Computed values

Within rev-vdW-DF2, acac dissociation from adsorbed Rh(acac)(CO)2 into Rh(CO)2* + acac* on O-precovered Rh(211) (7.9 O/nm²) (1.78 nm² cell, acac: acetylacetonate) (remark: this method missed its lab check on clean surfaces' barriers; the surface itself rearranges; DFT didn't follow the whole path; it binds differently on the clean surface) is found to have a ΔEa,app (covered − clean), with gas-phase reference states of 2.96 eV. the elementary step W(CH3)6* → W(CH2)(CH3)5* + H* on the Si termination of tetragonal WSi2(112) at 4.8 nm⁻² I precoverage (surface cell area 1.24 nm²) was studied in rev-vdW-DF2 (remark: this method missed its lab check on clean surfaces' barriers; the surface itself rearranges; the layer rearranges into a higher form than its reference, and a lower one may exist; a lower path, on which other bonds change too, may exist; only an estimate, as no saddle converged; the clean surface's value is doubtful), where its ΔEa,app (covered − clean), with gas-phase reference states equals 2.15 eV. Within r2SCAN+rVV10//rev-vdW-DF2, the reaction SiH2I2* → SiHI2* + H* on Co/Si-terminated CoSi(100) precovered with 3.2 Me-amd per nm² (1.56 nm² cell, Me-amd: N,N'-dimethylacetamidinate) (remark: the same calculation in rev-vdW-DF2 missed its lab check on clean surfaces' barriers; the layer has a lower arrangement that the search missed; the barrier may be too low, as DFT didn't follow the whole path; the slab's lower magnetic state isn't used; it binds differently on the clean surface; the clean surface's cell may differ in width; the clean surface's value is doubtful) is found to have a ΔEa,app (covered − clean), with gas-phase reference states of 1.67 eV. the reaction Al(C2H5)3* → Al(C2H5)2* + C2H5* on Al-terminated RuAl(100) precovered with 7.4 CO per nm² (surface cell area 1.07 nm²) was studied in rev-vdW-DF2 (remark: this method missed its lab check on clean surfaces' barriers; the barrier may be too high, as the path starts above the reactants' lowest state; the surface itself rearranges; the layer rearranges into a higher form than its reference, and a lower one may exist; an earlier saddle may be higher; it binds differently on the clean surface), where its ΔEa,app (covered − clean), with gas-phase reference states equals 0.34 eV. the reaction BH3* + F* → BH2* + HF* on Ir(211) precovered with 12.8 F per nm² (1.09 nm² cell) was studied in r2SCAN+rVV10//rev-vdW-DF2 (remark: the same calculation in rev-vdW-DF2 missed its lab check on clean surfaces' barriers; the layer rearranges into a higher form than its reference, and a lower one may exist; it binds differently on the clean surface; the clean surface's value is doubtful), where its ΔEa,app (covered − clean), with gas-phase reference states equals 1.43 eV. Within optB88-vdW//rev-vdW-DF2, the reaction Ru(chd)(CO)3* → Ru(cyclo[CH2CHCHCHCHCH])(CO)3* + H* on Ru(10-15) precovered with 11.8 H per nm² (1.69 nm² cell, chd: 1,3-cyclohexadiene) (remark: the same calculation in rev-vdW-DF2 missed its lab check on clean surfaces' barriers; it binds differently on the clean surface) is found to have a ΔEa,app (covered − clean), with gas-phase reference states of 1.46 eV. Within RPBE//rev-vdW-DF2, dissociation of adsorbed MoI4 into MoI3* and I* on Si-terminated Mo3Si(110) bearing 3.7 N(CH3)2 per nm² (surface cell area 1.35 nm²) (remark: the barrier may be too high, as the path starts above the reactants' lowest state; the layer rearranges into a higher form than its reference, and a lower one may exist; the search may have missed a lower arrangement of the layer) is found to have a ΔEa,app (covered − clean), with gas-phase reference states of 4.66 eV. Within optB88-vdW//rev-vdW-DF2, the dissociation of adsorbed CH3CH(CH3)OH into adsorbed CH3CH(CH3)O and H on Cl-precovered Mo(110) (8.0 Cl atoms per nm²) (surface cell area 1.12 nm²) (remark: the same calculation in rev-vdW-DF2 missed its lab check on clean surfaces' barriers) is found to have a ΔEa,app (covered − clean), with gas-phase reference states of 0.96 eV. Within rev-vdW-DF2, the reaction Ti(N(CH3)2)2Cl2* → Ti(CH3NCH2)(N(CH3)2)Cl2* + H* on Al-terminated γ-TiAl(110) precovered with 3.7 CH3CH(CH2)CH3 per nm² (surface cell area 1.37 nm²) (remark: this method missed its lab check on clean surfaces' barriers; the barrier may be too high, as the path starts above the reactants' lowest state; the surface itself rearranges; the layer rearranges into a higher form than its reference, and a lower one may exist; may include a further rebuilding of the surface; it binds differently on the clean surface) is found to have a ΔEa,app (covered − clean), with gas-phase reference states of 2.50 eV. Within optB88-vdW//rev-vdW-DF2, the reaction Nb(CH3)3Cl2* → Nb(CH3)3Cl* + Cl* on Si-terminated NbSi2(10-12) precovered with 7.8 Cl per nm² (1.53 nm² cell) (remark: the same calculation in rev-vdW-DF2 missed its lab check on clean surfaces' barriers; the layer has a lower arrangement that the search missed; the surface itself rearranges; the layer rearranges into a higher form than its reference, and a lower one may exist; it binds differently on the clean surface) is found to have a ΔEa,app (covered − clean), with gas-phase reference states of 4.21 eV. the reaction Sc(Me-amd)3* → Sc(CH3NC(CH3)NCH2)(Me-amd)2* + H* on Al/Sc-terminated Al3Sc(111) precovered with 2.0 Me-amd per nm² (2.03 nm² cell, Me-amd: N,N'-dimethylacetamidinate) was studied in r2SCAN+rVV10//rev-vdW-DF2 (remark: the same calculation in rev-vdW-DF2 missed its lab check on clean surfaces' barriers; the layer rearranges into a higher form than its reference, and a lower one may exist; it binds differently on the clean surface), where its ΔEa,app (covered − clean), with gas-phase reference states equals 2.06 eV.